Crystal, Space group, Functional, Band-gap ZPR (fixed lattice) [meV], Band gap renormalization at room temperature (fixed lattice) [meV]
ordered Sr0.5Ca0.5F2, P4/mmm, PBEsol's harmonic phonons, -692, -942